DFT results

At the RPA level, delta-AuSn (structure from r2SCAN relaxation) shows an E_coh of 3.43 eV/atom.
According to r2SCAN, O6 Ta2 Zn1 in P42/mnm has an E_coh of 6.61 eV/atom.
According to r2SCAN+rVV10, stannite Cu2CdSnSe4 has an E_coh of 3.42 eV/atom.
According to r2SCAN, C2 La1 Ni1 in Amm2 has an E_coh of 6.30 eV/atom.
According to r2SCAN+rVV10, Ba1 Cu2 Ge1 S4 in P3121 has an E_coh of 4.33 eV/atom.
According to r2SCAN+rVV10, Mo1 O5 V1 in P4/n has an E_coh of 5.94 eV/atom.
At the r2SCAN level, Cs2KMnF6 in Fm-3m shows an E_coh of 4.11 eV/atom.
According to r2SCAN, B1 YbAs has an E_coh of 3.85 eV/atom.
At the r2SCAN level, FeOCl in Pmmn shows an E_coh of 4.35 eV/atom.
According to r2SCAN, arcanite (K2SO4) has an E_coh of 4.34 eV/atom.
At the r2SCAN level, L12 LuPt3 shows an E_coh of 6.46 eV/atom.
At the r2SCAN level, Eu1 Ru4 Sb12 in Im-3 shows an E_coh of 3.77 eV/atom.
At the r2SCAN level, rock-salt MnO in Fm-3m shows an E_coh of 4.91 eV/atom. Measurements on it find a cohesive energy of 915.1 kJ/mol (298 K).
At the r2SCAN+rVV10 level, Cu1 Nb2 Se12 Tl3 in P21/c shows an E_coh of 3.70 eV/atom.
At the r2SCAN level, cubic perovskite BaZrO3 shows an E_coh of 6.83 eV/atom.
At the r2SCAN level, L12-ordered Fe3Pt shows an E_coh of 5.07 eV/atom.
According to r2SCAN, tolbachite (CuCl2) in C2/m has an E_coh of 2.90 eV/atom. As measured, it has a cohesive energy of 192.4 kcal/mol (298 K).
According to r2SCAN, orthorhombic SiS2 has an E_coh of 4.28 eV/atom. In the lab, it shows a cohesive energy of 4.21 eV per atom (heats of formation).
At the r2SCAN level, B4 C1 in Cm shows an E_coh of 6.60 eV/atom. In experiments on B4 C1 (R-3m), the cohesive energy is 3020 kJ/mol.
According to r2SCAN+rVV10, TiBr2 in P-3m1 has an E_coh of 3.99 eV/atom.
According to r2SCAN+rVV10, A15 Cr3Ir has an E_coh of 4.74 eV/atom.
According to RPA, calcite-type CoCO3 (structure optimized with r2SCAN+U) has an E_coh of 5.14 eV/atom.
At the r2SCAN level, O3 Se1 Zn1 in Pbca shows an E_coh of 3.70 eV/atom.
According to r2SCAN+rVV10, CsLiSO4 in Pnma has an E_coh of 4.52 eV/atom.
According to r2SCAN, W in Im-3m has an E_coh of 7.98 eV/atom. In experiments on it, the cohesive energy is 8.9 eV per atom (0 K).
At the r2SCAN level, alpha-WB in I41/amd shows an E_coh of 7.45 eV/atom. Experimentally, WB (I41/amd) has a cohesive energy of 7.73 eV per atom (tetragonal, atomization energy from thermochemical data at 298 K).
At the r2SCAN level, ThOS in P4/nmm shows an E_coh of 7.27 eV/atom.
According to r2SCAN, spinel HgCr2S4 has an E_coh of 3.60 eV/atom.
According to r2SCAN, B3 Cd4 Gd1 O10 in Cm has an E_coh of 5.30 eV/atom.
At the r2SCAN+rVV10 level, monoclinic CePO4 shows an E_coh of 6.50 eV/atom.
At the r2SCAN level, hexagonal Laves phase ScOs2 shows an E_coh of 7.12 eV/atom.
At the r2SCAN level, Y5Pb3 in P63/mcm shows an E_coh of 4.38 eV/atom.